Computed values

TaV4Mo [F-43m], neutral B interstitial defect (B_i), relative to the pure elements, supercell of 24 atoms
functional: GGA-PBEsol
formation energy: 0.80 eV

In3GaSe3S [Pm]
functional: r2SCAN+rVV10
volume: 27.3 Å³/atom

MgZrRuGa [F-43m], (110) surface, 9.1 Å thick film
functional: GGA-PBE
work function: 3.53 eV

AlInTeSe, two-dimensional crystal
functional: r²SCAN
mean distance to the nearest neighbour: 2.568 Å
height between the outermost atoms: 5.501 Å
lattice constant a: 4.031 Å
lattice constant b: 21.01 Å
mean distance from In to its 4 nearest neighbours: 2.751 Å
mean distance from Al to its 4 nearest neighbours: 2.580 Å